Simulation summary

Q: What does r2SCAN give for a neutral missing lithium atom (v_Li) in GaIrMgLi [F-43m, cubic]?
A: The change of the net moment by a vacancy is 0.00 μB.

Q: What does r2SCAN give for a neutral N vacancy in NaHf3N4 [P63/mmc]?
A: The change of the net moment by a vacancy is 0.00 μB.

Q: What does r2SCAN give for a neutral Zn vacancy in Cd2ZnS3 [Imm2]?
A: The change of the net moment by a vacancy is 0.00 μB.

Q: What does r2SCAN+rVV10 give for a neutral missing strontium atom (v_Sr) in Pd3SrLi9 [C2/m, monoclinic]?
A: The change of the net moment by a vacancy is 0.00 μB.

Task: estimate the HSE06 result for a neutral O vacancy in spinel MgGa2O4 [Fd-3m].
Answer: change of the net moment by a vacancy 0.00 μB

Task: estimate the r2SCAN result for a neutral N vacancy in TaW4N6 [P63/mcm].
Answer: change of the net moment by a vacancy 0.00 μB

Q: What does r2SCAN give for a neutral Cu vacancy in CuAu3 [Pm-3m]?
A: The change of the net moment by a vacancy is 0.00 μB.

Task: estimate the r2SCAN result for a neutral missing tin atom (v_Sn) in Sn3RhSr3 [C2/m, monoclinic].
Answer: change of the net moment by a vacancy 0.00 μB

Q: What does r2SCAN give for a neutral missing calcium atom (v_Ca) in In4PdCa [Cmcm, orthorhombic]?
A: The change of the net moment by a vacancy is 0.00 μB.

Task: estimate the r2SCAN result for a neutral Ba vacancy in C15 Laves phase BaPd2 [Fd-3m].
Answer: change of the net moment by a vacancy 0.00 μB

Task: estimate the r2SCAN result for a neutral missing oxygen atom (v_O) in Nb8CaO14 [Pbam, orthorhombic].
Answer: change of the net moment by a vacancy 0.63 μB

Q: What does r2SCAN+rVV10 give for a neutral missing molybdenum atom (v_Mo) in MoLiS2 [P-1, triclinic]?
A: The change of the net moment by a vacancy is 0.00 μB.

Q: What does HSE06 give for a neutral missing oxygen atom (v_O) in Y2CaGe4O12 [P4/nbm, tetragonal]?
A: The change of the net moment by a vacancy is 0.00 μB.

Q: What does HSE06 give for a neutral S vacancy in AgHgAsS3 [Cc]?
A: The change of the net moment by a vacancy is 0.00 μB.

Task: estimate the r2SCAN result for a neutral missing platinum atom (v_Pt) in Pt3Ca2Si5 [Ibam, orthorhombic].
Answer: change of the net moment by a vacancy 0.00 μB

Q: What does HSE06 give for a neutral S vacancy in Na2CdGeS4 [Pmn21]?
A: The change of the net moment by a vacancy is 0.00 μB.

Task: estimate the r2SCAN result for a neutral missing nitrogen atom (v_N) in Al5C3N [P6_3mc, hexagonal].
Answer: change of the net moment by a vacancy 1 μB

Task: estimate the r2SCAN+rVV10 result for a neutral missing bromine atom (v_Br) in AuAg2Br6 [P2_1/c, monoclinic].
Answer: change of the net moment by a vacancy 0.00 μB

Task: estimate the r2SCAN result for a neutral missing nickel atom (v_Ni) in IrNiHo [Imma, orthorhombic] (remark: 4f moments left out).
Answer: change of the net moment by a vacancy 0.00 μB

Task: estimate the r2SCAN result for a neutral missing oxygen atom (v_O) in Bi2GeO5 [Cmc2_1, orthorhombic].
Answer: change of the net moment by a vacancy 0.00 μB

Task: estimate the r2SCAN result for a neutral Rh vacancy in Ti6MoRh5 [Cmmm].
Answer: change of the net moment by a vacancy 0.00 μB

Q: What does r2SCAN give for a neutral missing nitrogen atom (v_N) in Hf5YN6 [C2/m, monoclinic]?
A: The change of the net moment by a vacancy is 0.00 μB.

Q: What does r2SCAN give for a neutral missing copper atom (v_Cu) in SnCdCu2Te3Se [Cm, monoclinic]?
A: The change of the net moment by a vacancy is 0.00 μB.

Q: What does r2SCAN give for a neutral missing calcium atom (v_Ca) in Cd2PdCa [Pnma, orthorhombic]?
A: The change of the net moment by a vacancy is 0.00 μB.